DFT results

| Compound | Functional | Remark | Result |
|---|---|---|---|
| amorphous Ge21S61Te18 | r2SCAN+rVV10 | a learned potential made the glass | constant-volume specific heat (harmonic approximation, 500 K) 0.415 kJ/(kg K); constant-volume specific heat (harmonic approximation, 600 K) 0.420 kJ/(kg K) |
| glassy Si–Ti–O (29.3 at.% Si, 4 at.% Ti and 66.7 at.% O) | r2SCAN+rVV10 | a learned potential made the glass; the cells have voids | constant-volume specific heat (harmonic approximation, 500 K) 0.945 kJ/(kg K); constant-volume specific heat (harmonic approximation, 600 K) 1.01 kJ/(kg K) |
| glassy Al–La–Mg–O (16.4 at.% Al, 15.5 at.% La, 10.1 at.% Mg and 58 at.% O) | r2SCAN+rVV10 | a learned potential made the glass | constant-volume specific heat (harmonic approximation, 500 K) 0.582 kJ/(kg K); constant-volume specific heat (harmonic approximation, 600 K) 0.603 kJ/(kg K) |
| glassy GeSbSe (atomic ratio Ge:Sb:Se = 50:11:39) | r2SCAN+rVV10 | a learned potential made the glass | constant-volume specific heat (harmonic approximation, 100 K) 0.217 kJ/(kg K); constant-volume specific heat (harmonic approximation, 150 K) 0.259 kJ/(kg K); constant-volume specific heat (harmonic approximation, 200 K) 0.279 kJ/(kg K); constant-volume specific heat (harmonic approximation, 250 K) 0.289 kJ/(kg K); constant-volume specific heat (harmonic approximation, 300 K) 0.295 kJ/(kg K); constant-volume specific heat (harmonic approximation, 400 K) 0.301 kJ/(kg K) |
| glassy In–Sn–Zn–O (21 at.% In, 11.7 at.% Sn, 6.2 at.% Zn and 61.1 at.% O) | r2SCAN+rVV10 | a learned potential made the glass | constant-volume specific heat (harmonic approximation, 500 K) 0.436 kJ/(kg K); constant-volume specific heat (harmonic approximation, 600 K) 0.449 kJ/(kg K) |
| glassy Ba–Al–Hf–O (14.6 at.% Ba, 14.2 at.% Al, 11.8 at.% Hf and 59.4 at.% O) | r2SCAN+rVV10 | a learned potential made the glass | constant-volume specific heat (harmonic approximation, 500 K) 0.407 kJ/(kg K); constant-volume specific heat (harmonic approximation, 600 K) 0.421 kJ/(kg K) |
| an amorphous solid of 50.0% As, 50.0% Se by atoms | r2SCAN+rVV10 | a learned potential made the glass | constant-volume specific heat (harmonic approximation, 500 K) 0.318 kJ/(kg K); constant-volume specific heat (harmonic approximation, 600 K) 0.320 kJ/(kg K) |
| amorphous Zr67Cu28Al5 | r²SCAN | a learned potential made the glass | constant-volume specific heat (harmonic approximation, 500 K) 0.306 kJ/(kg K); constant-volume specific heat (harmonic approximation, 600 K) 0.307 kJ/(kg K) |
| glassy In–Zn–Hf–O (17.1 at.% In, 16.7 at.% Zn, 7.9 at.% Hf and 58.2 at.% O) | r2SCAN+rVV10 | a learned potential made the glass | constant-volume specific heat (harmonic approximation, 100 K) 0.171 kJ/(kg K); constant-volume specific heat (harmonic approximation, 150 K) 0.245 kJ/(kg K); constant-volume specific heat (harmonic approximation, 200 K) 0.300 kJ/(kg K); constant-volume specific heat (harmonic approximation, 250 K) 0.339 kJ/(kg K); constant-volume specific heat (harmonic approximation, 300 K) 0.367 kJ/(kg K); constant-volume specific heat (harmonic approximation, 400 K) 0.402 kJ/(kg K) |
| melt-quenched amorphous CoMoSc (atomic ratio Co:Mo:Sc = 74:13:13) | r²SCAN | a learned potential made the glass | constant-volume specific heat (harmonic approximation, 500 K) 0.392 kJ/(kg K); constant-volume specific heat (harmonic approximation, 600 K) 0.395 kJ/(kg K) |
| melt-quenched amorphous CoFeNbB (atomic ratio Co:Fe:Nb:B = 56:22:17:5) | r²SCAN | a learned potential made the glass | constant-volume specific heat (harmonic approximation, 100 K) 0.221 kJ/(kg K); constant-volume specific heat (harmonic approximation, 150 K) 0.296 kJ/(kg K); constant-volume specific heat (harmonic approximation, 200 K) 0.335 kJ/(kg K); constant-volume specific heat (harmonic approximation, 250 K) 0.357 kJ/(kg K); constant-volume specific heat (harmonic approximation, 300 K) 0.370 kJ/(kg K); constant-volume specific heat (harmonic approximation, 400 K) 0.384 kJ/(kg K) |
| amorphous Ge14Te50Se36 | r2SCAN+rVV10 | a learned potential made the glass; the alloy has partly unmixed | constant-volume specific heat (harmonic approximation, 500 K) 0.240 kJ/(kg K); constant-volume specific heat (harmonic approximation, 600 K) 0.241 kJ/(kg K) |
| glassy Ti–Mg–O (20.3 at.% Ti, 19.5 at.% Mg and 60.2 at.% O) | r2SCAN+rVV10 | a learned potential made the glass | constant-volume specific heat (harmonic approximation, 500 K) 0.910 kJ/(kg K); constant-volume specific heat (harmonic approximation, 600 K) 0.944 kJ/(kg K) |
| glassy In–Zn–Zr–O (16.5 at.% In, 15.2 at.% Zn, 9.5 at.% Zr and 58.8 at.% O) | r2SCAN+rVV10 | a learned potential made the glass | constant-volume specific heat (harmonic approximation, 500 K) 0.486 kJ/(kg K); constant-volume specific heat (harmonic approximation, 600 K) 0.499 kJ/(kg K) |
| amorphous Si35Al28B20Mg17 oxide | r2SCAN+rVV10 | a learned potential made the glass | constant-volume specific heat (harmonic approximation, 500 K) 1.04 kJ/(kg K); constant-volume specific heat (harmonic approximation, 600 K) 1.11 kJ/(kg K) |
| amorphous Si68Li21Y11 oxide | r2SCAN+rVV10 | a learned potential made the glass | constant-volume specific heat (harmonic approximation, 100 K) 0.270 kJ/(kg K); constant-volume specific heat (harmonic approximation, 150 K) 0.422 kJ/(kg K); constant-volume specific heat (harmonic approximation, 200 K) 0.547 kJ/(kg K); constant-volume specific heat (harmonic approximation, 250 K) 0.649 kJ/(kg K); constant-volume specific heat (harmonic approximation, 300 K) 0.732 kJ/(kg K); constant-volume specific heat (harmonic approximation, 400 K) 0.856 kJ/(kg K) |